Compound  Case  Functional  Remark  Result
bare (0001) face of ruthenium  reaction [C4H9S]* + TiBr4 → Br* + [C4H9S]TiBr3 at a full inhibitor layer of butanethiol (bound by BuSH → C4H9S* + ½ H2; 5.7 per nm²), less one molecule per cell,, A = 1.57 nm², P = 10 Pa  transition-state theory on r2SCAN+rVV10  not checked against measurements; from a constrained structure, not a true saddle; the products lie above the transition state; the top may be a constrained point on the way into the layer; with estimated vibrations  log10 of the reaction probability at 400 °C -5.2
methylated amorphous SiO₂ as a model for SiOCH, with 2.8 Si–CH₃ nm⁻² and 1.4 OH nm⁻²  reaction O-H* + Ru(EtCp)(dmpd) → O-Ru(EtCp)* + Hdmpd (Ru(EtCp)(dmpd) = (2,4-dimethylpentadienyl)(ethylcyclopentadienyl)ruthenium) at a full inhibitor layer of butylphosphonic acid (bound by BuPO3H2 + OH* → PC4H10O3* + H2O; 0.7 per nm²), A = 1.45 nm², P = 10 Pa  transition-state theory on rev-vdW-DF2//r2SCAN+rVV10  not checked against measurements; from a constrained structure, not a true saddle; one patch of a glass that a learned potential made; the slab may have a lower form; the top may be a constrained point on the way into the layer; with estimated vibrations  common logarithm of the net per-site reaction rate in s⁻¹ at 150 °C, competition from other reactions ignored -17.7; common logarithm of the net per-site reaction rate in s⁻¹ at 250 °C, competition from other reactions ignored -14.5; common logarithm of the net per-site reaction rate in s⁻¹ at 350 °C, competition from other reactions ignored -12.4
bare W(110)  reaction MoO2(acac)2 → C10H13MoO6* + H* (by C-H scission; MoO2(acac)2 = bis(acetylacetonato)dioxomolybdenum) at a full inhibitor layer of (dimethylamino)trimethylsilane (bound by SiMe3(NMe2) → SiC5H14N* + ½ H2; 2.0 per nm²), less one molecule per cell,, 1.48 nm² cell, gas at 10 Pa  transition-state theory on rev-vdW-DF2//r2SCAN+rVV10  not checked against measurements; with estimated vibrations  common logarithm of the net per-site reaction rate in s⁻¹ at 150 °C, competition from other reactions ignored 4.2; common logarithm of the net per-site reaction rate in s⁻¹ at 250 °C, competition from other reactions ignored 4.1; common logarithm of the net per-site reaction rate in s⁻¹ at 350 °C, competition from other reactions ignored 4.1
non-crystalline HfO₂ with an areal fluorine density of 6.7 atoms nm⁻²  reaction [C6H7N]* + HfCl4 → [C6H7N]·HfCl4 at a full inhibitor layer of aniline (bound by aniline → aniline*; 3.3 per nm²), less one molecule per cell,, 1.19 nm² supercell  r2SCAN+rVV10  one patch of a glass that a learned potential made; the slab has a lower form  Bader partial charge on the reacting N atom in the transition-state structure -1.31 e